We ran HSE06 on a W dopant on a Hf site ($\mathrm{W_{Hf}}$) in monoclinic hafnium dioxide (net spin 0 μB at charge +2 and 1 μB at charge +1) (remark: the host also self-traps holes; such barriers missed their lab check, and real ones can be far lower) and found that its classical hole trapping barrier from configuration-coordinate potential energy curves, defect charge +1 before capture is 1.14 eV and its Marcus activation energy for hole capture by the defect in charge state +1 is 0.96 eV.